| Crystal | Functional | Remark | low-frequency dielectric constant |
|---|---|---|---|
| amorphous Ge20Si6Se40Te34 | DFT-r2SCAN | a learned potential made the glass | 14.9 |
| antimony-tellurium-selenium glass (10 at.% Sb, 21 at.% Te and 69 at.% Se) | DFT-r2SCAN | a learned potential made the glass | 20.0 |
| Hf23.9Lu7.7Al3.5O64.8 glass | DFT-r2SCAN | a learned potential made the glass | 18.4 |
| germanium-arsenic-selenium-sulfur glass (36 at.% Ge, 6 at.% As, 49 at.% Se and 9 at.% S) | DFT-r2SCAN | a learned potential made the glass | 11.0 |
| Nb17.2Ti11.2Ta1.8O69.8 glass | DFT-r2SCAN | a learned potential made the glass | 28.5 |
| amorphous Si72Al28 oxynitride with 65% N | DFT-r2SCAN | a learned potential made the glass | 7.77 |
| BN glass (2.370 g/cm3) | DFT-r2SCAN | a learned potential made the glass | 6.48 |
| amorphous Ga30Si15Se55 | DFT-r2SCAN | a learned potential made the glass | 10.9 |
| Ge5Te2S3 glass | DFT-r2SCAN | a learned potential made the glass | 24.6 |
| germanium-silicon-sulfur glass (39 at.% Ge, 11 at.% Si and 50 at.% S) | DFT-r2SCAN | a learned potential made the glass | 12.9 |
| Si26.1La8.7O65.2 glass | DFT-r2SCAN | a learned potential made the glass | 8.17 |
| amorphous N38Si32C30 at 3.120 g/cm³ | DFT-r2SCAN | a learned potential made the glass | 11.1 |
| Si23.7Al15.2O42.8N18.3 glass | DFT-r2SCAN | a learned potential made the glass | 6.65 |
| amorphous Ge16Sb9Se59Te16 | DFT-r2SCAN | a learned potential made the glass | 13.8 |
| Si35.1La6.7O14N44.2 glass | DFT-r2SCAN | a learned potential made the glass | 11.0 |
| Zr17Ti16.3O66.7 glass | DFT-r2SCAN | a learned potential made the glass | 25.5 |
| Ge21Ti12.3O66.7 glass | DFT-r2SCAN | a learned potential made the glass | 8.76 |
| germanium-antimony-selenium-sulfur glass (14 at.% Ge, 15 at.% Sb, 36 at.% Se and 35 at.% S) | DFT-r2SCAN | a learned potential made the glass | 11.0 |
| La19.5Nb14.7O65.9 glass | DFT-r2SCAN | a learned potential made the glass | 22.5 |
| Hf19Ti11.2Bi3.7O66 glass | DFT-r2SCAN | a learned potential made the glass | 22.5 |
| Zn14.5Ge10.9W7.3In3.6O63.6 glass | DFT-r2SCAN | a learned potential made the glass | 10.6 |
| silicon-carbon-oxygen-hydrogen glass (43 at.% Si, 40 at.% C, 9 at.% O and 8 at.% H, 2.493 g/cm3) | DFT-r2SCAN | a learned potential made the glass | 9.95 |
| germanium-selenium-sulfur glass (36 at.% Ge, 37 at.% Se and 27 at.% S) | DFT-r2SCAN | a learned potential made the glass | 9.15 |
| B31.8Li13.6O54.5 glass | DFT-r2SCAN | a learned potential made the glass | 5.56 |